{"formula": "Pt3Ag4", "sg": "C2/m, No. 12", "xc": "DFT-r2SCAN", "formation energy [eV per atom]": -0.04}
{"formula": "V6FeCo", "sg": "Pm-3", "xc": "DFT-r2SCAN", "formation energy [eV per atom]": -0.12}
{"formula": "Na2ZnO2", "sg": "P21/c", "xc": "DFT-r2SCAN", "formation energy [eV per atom]": -1.54, "observed": "Na2ZnO2 (phase not stated): formation enthalpy = -188 kcal/mol (298 K)"}
{"formula": "GeNb4Se8", "sg": "P63/mmc", "xc": "DFT-r2SCAN", "formation energy [eV per atom]": -0.91}